DFT results

GaAgZr (P-6m2)
functional: GGA-PBEsol
bulk modulus: 124 GPa

SrMgS2 (P4/mmm), on the lattice of CaMgS2
functional: HSE06
mean distance to the nearest neighbour: 2.738 Å
mean distance from the Sr site to its 6 nearest neighbours: 2.739 Å

Sr2IrNiO6 (Fm-3m)
functional: LDA
volume: 11.5 Å³/atom

CaB<sub>2</sub>GeO<sub>6</sub> (R-3)
functional: LDA
theoretical smallest direct gap: 5.101 eV